Simulation summary

An In atom (bonded to 5 O; 3.77 Å from the defect) at an O vacancy (charge 0; the missing O was bonded to 3 In; nearest metals In at 1.7 Å, In at 1.9 Å, In at 2.0 Å, In at 3.6 Å and Zn at 3.7 Å) in amorphous In-Ga-Zn oxide (In:Ga:Zn = 3:1:1) was studied in HSE06 on r²SCAN geometries (remark: such values missed their lab check, which had only other elements; a learned potential made the glass), where its ¹¹⁵In quadrupolar coupling constant C_Q equals -243 MHz.